{"formula": "bare Mo(110)", "case": "surface Mo atom (bonded to 10 Mo, and to F of the adsorbate; level with the adsorbate-free surface's top heavy atom; one of 4 alike) beside intact adsorbed MoF6, coverage 0.89 per nm²", "xc": "RPBE ΔSCF on r2SCAN+rVV10 geometries", "remark": "its lab check passed, but had no case like this; at best metastable, as a reacted form is lower", "Mo 3d5/2 core-electron binding energy (CEBE) from E_F on a scale anchored to one measured line [eV]": 227.79, "Mo 3d5/2 chemical shift referenced to the substrate's own Mo 3d5/2 line [eV]": -0.10}